{"compound": "La2RhIn4Ge2", "space_group": "I4/mmm", "system": "on the lattice of La2RhAl4Ge2", "method": "PBEsol", "mean density of states in a window of roughly ±0.2 eV centred on E_F [states/eV per atom]": 0.394}
{"compound": "SnTe2", "space_group": "Pa-3", "system": "-3% biaxial strain in the (111) plane", "method": "r2SCAN+SOC", "computed band-gap energy [eV]": 0.0}
{"compound": "MgRhCo2C", "space_group": "P4/mmm, #123", "system": "+2.25% (001) biaxial strain, out-of-plane dimension fixed", "method": "SevenNet-0 (machine-learned potential)", "elastic strain energy [meV per atom]": 13.23, "mean in-plane normal stress in the tension-positive convention [GPa]": 7.553}
{"compound": "C40 VSi2", "method": "MS-B86bl", "mean density of states in a window of roughly ±0.2 eV centred on E_F [states/eV per atom]": 0.560}